Calculated properties

Zr2TiPd2In3 in Amm2 by PBEsol+DMFT -> largest long-lived d-shell local moment in the paramagnetic state 0.498 μB, maximum instantaneous local moment of a d shell 1.709 μB, quasiparticle mass renormalization 1.225
RhGeO4 in Cmmm, +1% uniaxial strain along [010] by PBEsol+DMFT -> largest long-lived d-shell local moment in the paramagnetic state 0.409 μB, maximum instantaneous local moment of a d shell 1.358 μB, quasiparticle mass renormalization 1.565
V2W2CN in I-4m2 by PBEsol+DMFT -> largest long-lived d-shell local moment in the paramagnetic state 0.144 μB, maximum instantaneous local moment of a d shell 1.788 μB, quasiparticle mass renormalization 1.182
HfTi2N2 in Immm by PBEsol+DMFT -> largest long-lived d-shell local moment in the paramagnetic state 0.090 μB, maximum instantaneous local moment of a d shell 1.506 μB, quasiparticle mass renormalization 1.143
TiMoN in P4/nmm by PBEsol+DMFT -> largest long-lived d-shell local moment in the paramagnetic state 0.066 μB, maximum instantaneous local moment of a d shell 1.731 μB, quasiparticle mass renormalization 1.127
A15 Mo3Sn in Pm-3n, -0.8% biaxial strain in the (110) plane by PBEsol+DMFT -> largest long-lived d-shell local moment in the paramagnetic state 0.093 μB, maximum instantaneous local moment of a d shell 1.765 μB, quasiparticle mass renormalization 1.119
Ti4Al in I4/m, on the lattice of Zr4Al by PBEsol+DMFT -> largest long-lived d-shell local moment in the paramagnetic state 0.402 μB, maximum instantaneous local moment of a d shell 1.723 μB, quasiparticle mass renormalization 1.460
MgTiAuLi in F-43m by PBEsol+DMFT -> largest long-lived d-shell local moment in the paramagnetic state 0.090 μB, maximum instantaneous local moment of a d shell 1.801 μB
La3MoO6 in R-3 by PBEsol+DMFT (remark: not the ground state) -> largest long-lived d-shell local moment in the paramagnetic state 2.791 μB, maximum instantaneous local moment of a d shell 2.958 μB
Fe5Al4Si in P4/mmm, -1.5% biaxial strain in the (110) plane by PBEsol+DMFT -> largest long-lived d-shell local moment in the paramagnetic state 0.524 μB, maximum instantaneous local moment of a d shell 1.691 μB, quasiparticle mass renormalization 1.575
PtNi in R-3m, +1% biaxial strain in the (11-20) plane by PBEsol+DMFT -> largest long-lived d-shell local moment in the paramagnetic state 0.545 μB, maximum instantaneous local moment of a d shell 1.059 μB, quasiparticle mass renormalization 2.429
Sc2NiBi in Amm2 by PBEsol+DMFT -> largest long-lived d-shell local moment in the paramagnetic state 0.050 μB, maximum instantaneous local moment of a d shell 1.009 μB, quasiparticle mass renormalization 1.085